## tetragonal Ti$_{2}$NbAl$_{5}$ (I4/mmm), (112) facet
r2SCAN results
surface energy γ: 1.80 J/m2

## monoclinic Cs$_{2}$TeS$_{4}$ (C2/m)
r2SCAN+rVV10 results
G-modulus: 11 GPa
modulus of elasticity: 27 GPa

## Ba2(CN2)Cl2 (C2/m)
HSE06 results
theoretical band gap: 5.13 eV

## L12 MnZn$_{3}$
derived from the RPA on formation and cohesion (on r2SCAN's orbitals) results
RPA-calculated compound formation energy ΔE$_{f}$ per Zn: -0.08 eV

## B20 RuGe (P213)
r2SCAN results
density: 10.08 g/cm^3
energy relative to competing phases: 8 meV atom⁻¹
cohesive energy: 5.34 eV per atom

## MgHgO2 (R-3m)
r2SCAN results
remark: without LO-TO splitting
highest optical phonon frequency at Γ: 682 1/cm

## cubic Ba$_{3}$LaH$_{8}$ (Pm-3m)
PBE0 results
net magnetization: 0.00 μB per atom

## tetragonal YPt$_{2}$Si$_{2}$ (P4/nmm)
r2SCAN results
G-modulus: 41 GPa
modulus of elasticity: 113 GPa

## Ti6Pd7Al16 (Fm-3m)
PBEsol+DMFT at 600 K with a fixed double counting, paramagnetic results
DMFT gap in the paramagnetic phase: 0.0 eV
DMFT mass enhancement 1/Z: 1.15
DMFT Sommerfeld coefficient C$_{el}$/T per formula unit: 25.5 mJ/(mol K²)
equal-time local moment from DMFT: 1.663 μ_B
long-time local moment from DMFT: 0.12 μ_B

## chalcopyrite CuInSe2 (I-42d)
the relaxation of a second structure type (r2SCAN) results
DFT band gap change on transformation to the α-NaFeO$_{2}$-type structure: 0.00 eV
volume difference of the α-NaFeO$_{2}$-type polymorph relative to the original structure: -17.6 %

## rhombohedral AgGa(SeO$_{4}$)$_{2}$ (R-3), (2-1-16) facet
r2SCAN+rVV10 results
remark: perhaps lowered by a distortion
surface energy γ: 0.55 J/m2

## cubic Rh$_{3}$In (Pm-3m)
r2SCAN results
formation enthalpy: -0.17 eV per atom